DFT results

When the yttrium–rhenium neutral-atom pair in isolation (lowest electronic state found, relative to the separate atoms) is calculated with scalar-relativistic MP2 (remark: not checked against measurements; lacks spin-orbit coupling, which matters here; far from CCSD(T), as second order isn't enough), the interaction energy at a separation of 1.5 Å is 15.97 eV, the interaction energy at a separation of 1.6 Å is 7.838 eV and the interaction energy at a separation of 1.8 Å is 0.417 eV.
We ran scalar-relativistic CCSD(T) on the selenium–lutetium neutral-atom pair in isolation (lowest electronic state found, relative to the separate atoms) (remark: not checked against measurements) and found that its interaction energy at a separation of 2 Å is -2.141 eV and its interaction energy at a separation of 2.2 Å is -4.084 eV.
When the zinc–hafnium neutral-atom pair in isolation (lowest electronic state found, relative to the separate atoms) is calculated with scalar-relativistic LDA (remark: not checked against measurements), the interaction energy at a separation of 0.8 Å is 420.9 eV and the interaction energy at a separation of 0.9 Å is 250.2 eV.
We ran scalar-relativistic MP2 on the bromine–cesium neutral-atom pair in isolation (lowest electronic state found, relative to the separate atoms) (remark: not checked against measurements) and found that its interaction energy at a separation of 1.3 Å is 82.00 eV, its interaction energy at a separation of 1.4 Å is 56.97 eV, its interaction energy at a separation of 1.5 Å is 39.76 eV, its interaction energy at a separation of 1.6 Å is 28.14 eV, its interaction energy at a separation of 1.8 Å is 13.34 eV and its interaction energy at a separation of 2 Å is 5.106 eV.
When the xenon–lutetium neutral-atom pair in isolation (lowest electronic state found, relative to the separate atoms) is calculated with scalar-relativistic Hartree-Fock (remark: not checked against measurements), the interaction energy at a separation of 1.5 Å is 51.20 eV, the interaction energy at a separation of 1.6 Å is 37.21 eV, the interaction energy at a separation of 1.8 Å is 19.71 eV, the interaction energy at a separation of 2 Å is 10.51 eV, the interaction energy at a separation of 2.2 Å is 5.733 eV and the interaction energy at a separation of 2.4 Å is 3.253 eV.
When the sodium–copper neutral-atom pair in isolation (lowest electronic state found, relative to the separate atoms) is calculated with scalar-relativistic LDA (remark: not checked against measurements), the interaction energy at a separation of 1 Å is 47.30 eV, the interaction energy at a separation of 1.1 Å is 28.34 eV, the interaction energy at a separation of 1.2 Å is 17.09 eV, the interaction energy at a separation of 1.3 Å is 10.32 eV, the interaction energy at a separation of 1.4 Å is 6.121 eV and the interaction energy at a separation of 1.5 Å is 3.431 eV.
When the argon–bismuth neutral-atom pair in isolation (lowest electronic state found, relative to the separate atoms) is calculated with scalar-relativistic ωB97M-V (remark: not checked against measurements; lacks spin-orbit coupling, which matters here), the interaction energy at a separation of 1.6 Å is 21.67 eV, the interaction energy at a separation of 1.8 Å is 10.75 eV, the interaction energy at a separation of 2 Å is 5.544 eV, the interaction energy at a separation of 2.2 Å is 3.086 eV, the interaction energy at a separation of 2.4 Å is 1.951 eV and the interaction energy at a separation of 2.6 Å is 1.294 eV.
We ran scalar-relativistic ωB97M-V on the calcium–gold neutral-atom pair in isolation (lowest electronic state found, relative to the separate atoms) (remark: not checked against measurements) and found that its interaction energy at a separation of 0.3 Å is 9004.9 eV, its interaction energy at a separation of 0.35 Å is 6050.1 eV, its interaction energy at a separation of 0.4 Å is 4171.3 eV, its interaction energy at a separation of 0.45 Å is 2946.3 eV, its interaction energy at a separation of 0.5 Å is 2136.7 eV and its interaction energy at a separation of 0.6 Å is 1200.0 eV.
We ran scalar-relativistic LDA on the barium–mercury neutral-atom pair in isolation (lowest electronic state found, relative to the separate atoms) (remark: not checked against measurements) and found that its interaction energy at a separation of 1.5 Å is 45.23 eV, its interaction energy at a separation of 1.6 Å is 31.04 eV, its interaction energy at a separation of 1.8 Å is 14.99 eV, its interaction energy at a separation of 2 Å is 7.469 eV, its interaction energy at a separation of 2.2 Å is 3.834 eV and its interaction energy at a separation of 2.4 Å is 1.864 eV.
When the selenium–strontium neutral-atom pair in isolation (lowest electronic state found, relative to the separate atoms) is calculated with scalar-relativistic LDA (remark: not checked against measurements), the interaction energy at a separation of 0.7 Å is 634.7 eV, the interaction energy at a separation of 0.8 Å is 387.7 eV, the interaction energy at a separation of 0.9 Å is 249.9 eV, the interaction energy at a separation of 1 Å is 165.7 eV, the interaction energy at a separation of 1.1 Å is 110.8 eV and the interaction energy at a separation of 1.2 Å is 74.11 eV.
When the zinc–bromine neutral-atom pair in isolation (lowest electronic state found, relative to the separate atoms) is calculated with scalar-relativistic Hartree-Fock (remark: not checked against measurements), the interaction energy at a separation of 1.2 Å is 45.06 eV, the interaction energy at a separation of 1.3 Å is 29.08 eV, the interaction energy at a separation of 1.4 Å is 18.51 eV, the interaction energy at a separation of 1.5 Å is 11.43 eV, the interaction energy at a separation of 1.6 Å is 6.673 eV and the interaction energy at a separation of 1.8 Å is 1.405 eV.
When the hydrogen–palladium neutral-atom pair in isolation (lowest electronic state found, relative to the separate atoms) is calculated with scalar-relativistic ωB97M-V (remark: not checked against measurements), the interaction energy at a separation of 0.6 Å is 56.03 eV, the interaction energy at a separation of 0.7 Å is 30.45 eV, the interaction energy at a separation of 0.8 Å is 16.45 eV, the interaction energy at a separation of 0.9 Å is 8.449 eV, the interaction energy at a separation of 1 Å is 3.738 eV and the interaction energy at a separation of 1.1 Å is 0.943 eV.
When the nitrogen–calcium neutral-atom pair in isolation (lowest electronic state found, relative to the separate atoms) is calculated with scalar-relativistic PBE0 (remark: not checked against measurements; the basis may hold a barely bound electron too tightly), the interaction energy at a separation of 0.5 Å is 382.7 eV.
When the copper–niobium neutral-atom pair in isolation (lowest electronic state found, relative to the separate atoms) is calculated with scalar-relativistic PBE0 (remark: not checked against measurements), the interaction energy at a separation of 2.2 Å is -1.274 eV.
When the silver–lanthanum neutral-atom pair in isolation (lowest electronic state found, relative to the separate atoms) is calculated with scalar-relativistic CCSD(T) (remark: not checked against measurements; less sure, as one determinant describes the pair poorly), the interaction energy at a separation of 1.5 Å is 30.46 eV, the interaction energy at a separation of 1.6 Å is 19.98 eV and the interaction energy at a separation of 1.8 Å is 8.431 eV.
When the beryllium–selenium neutral-atom pair in isolation (lowest electronic state found, relative to the separate atoms) is calculated with scalar-relativistic PBE0 (remark: not checked against measurements), the interaction energy at a separation of 0.8 Å is 68.09 eV, the interaction energy at a separation of 0.9 Å is 44.58 eV, the interaction energy at a separation of 1 Å is 29.20 eV, the interaction energy at a separation of 1.1 Å is 18.40 eV, the interaction energy at a separation of 1.2 Å is 10.71 eV and the interaction energy at a separation of 1.3 Å is 5.362 eV.
When the calcium–tellurium neutral-atom pair in isolation (lowest electronic state found, relative to the separate atoms) is calculated with scalar-relativistic MP2 (remark: not checked against measurements), the interaction energy at a separation of 0.25 Å is 10683.9 eV, the interaction energy at a separation of 0.3 Å is 6978.7 eV, the interaction energy at a separation of 0.35 Å is 4708.1 eV, the interaction energy at a separation of 0.4 Å is 3310.0 eV, the interaction energy at a separation of 0.45 Å is 2410.6 eV and the interaction energy at a separation of 0.5 Å is 1808.7 eV.
We ran scalar-relativistic Hartree-Fock on the yttrium–bismuth neutral-atom pair in isolation (lowest electronic state found, relative to the separate atoms) (remark: not checked against measurements; lacks spin-orbit coupling, which matters here) and found that its interaction energy at a separation of 1.1 Å is 202.7 eV, its interaction energy at a separation of 1.2 Å is 138.7 eV, its interaction energy at a separation of 1.3 Å is 96.48 eV, its interaction energy at a separation of 1.4 Å is 67.50 eV, its interaction energy at a separation of 1.5 Å is 47.50 eV and its interaction energy at a separation of 1.6 Å is 33.62 eV.
When the boron–strontium neutral-atom pair in isolation (lowest electronic state found, relative to the separate atoms) is calculated with scalar-relativistic MP2 (remark: not checked against measurements), the interaction energy at a separation of 0.9 Å is 68.96 eV, the interaction energy at a separation of 1 Å is 44.19 eV, the interaction energy at a separation of 1.1 Å is 28.66 eV, the interaction energy at a separation of 1.2 Å is 19.02 eV, the interaction energy at a separation of 1.3 Å is 13.00 eV and the interaction energy at a separation of 1.4 Å is 9.158 eV.
We ran scalar-relativistic Hartree-Fock on the tellurium–bismuth neutral-atom pair in isolation (lowest electronic state found, relative to the separate atoms) (remark: not checked against measurements) and found that its interaction energy at a separation of 0.9 Å is 617.3 eV, its interaction energy at a separation of 1 Å is 393.9 eV and its interaction energy at a separation of 1.1 Å is 254.1 eV.
When the germanium–lead neutral-atom pair in isolation (lowest electronic state found, relative to the separate atoms) is calculated with scalar-relativistic Hartree-Fock (remark: not checked against measurements), the interaction energy at a separation of 0.35 Å is 9071.0 eV, the interaction energy at a separation of 0.4 Å is 6261.7 eV, the interaction energy at a separation of 0.45 Å is 4433.4 eV, the interaction energy at a separation of 0.5 Å is 3165.5 eV, the interaction energy at a separation of 0.6 Å is 1679.0 eV and the interaction energy at a separation of 0.7 Å is 963.1 eV.
When an isolated pair of neutral Mg and Ar atoms (lowest electronic state found, relative to the separate atoms) is calculated with scalar-relativistic CCSD(T) (remark: not checked against measurements), the interaction energy at a separation of 1.5 Å is 11.04 eV, the interaction energy at a separation of 1.6 Å is 7.674 eV, the interaction energy at a separation of 1.8 Å is 3.890 eV, the interaction energy at a separation of 2 Å is 2.145 eV, the interaction energy at a separation of 2.2 Å is 1.287 eV and the interaction energy at a separation of 2.4 Å is 0.817 eV.
When the helium–cobalt neutral-atom pair in isolation (lowest electronic state found, relative to the separate atoms) is calculated with scalar-relativistic CCSD(T) (remark: not checked against measurements; less sure, as one determinant describes the pair poorly), the interaction energy at a separation of 1.8 Å is 0.917 eV.
We ran scalar-relativistic CCSD(T) on the nitrogen–palladium neutral-atom pair in isolation (lowest electronic state found, relative to the separate atoms) (remark: not checked against measurements) and found that its interaction energy at a separation of 0.15 Å is 10556.3 eV, its interaction energy at a separation of 0.2 Å is 6191.8 eV, its interaction energy at a separation of 0.25 Å is 3872.9 eV, its interaction energy at a separation of 0.3 Å is 2526.3 eV, its interaction energy at a separation of 0.35 Å is 1719.0 eV and its interaction energy at a separation of 0.4 Å is 1217.1 eV.